Simulation summary

formula & symmetry & case & functional & remark & result \\
\hline
AlGaInP$_3$ & Cm & - & PET-MAD-S 1.6 (machine-learned potential) & - & lowest Γ-point phonon frequency excluding acoustic modes (imaginary reported as negative) 82.36 cm⁻¹ \\
GeGa$_2$Te$_4$ & R3m & ultrathin sheet, 1L nanosheet & DFT-LDA & doubtful: the k-mesh, or the interpolation on it, may be too coarse & D(E) averaged from about 0.2 eV below to about 0.2 eV above E$_F$ 0.217 states/eV per atom \\